With PBEsol ΔSCF on r²SCAN+rVV10 geometries, we obtain for a C atom (in C4H11N2, which has no bond to the surface; bonded to 3 H and C) of reacted N,N'-dimethylacetamidine (turned into C4H11N2 (with H from the slab, with no bond to the surface)) on OH-terminated α-cristobalite SiO2(101) bearing 4.9 single Si–OH groups per square nanometer (coverage 0.61 per nm²) (remark: its lab check passed, but had no case like this; other products may be lower) a core-level C 1s binding energy (from the vacuum level of the adsorbate-free surface, calibrated to one measured line) of 291.55 eV.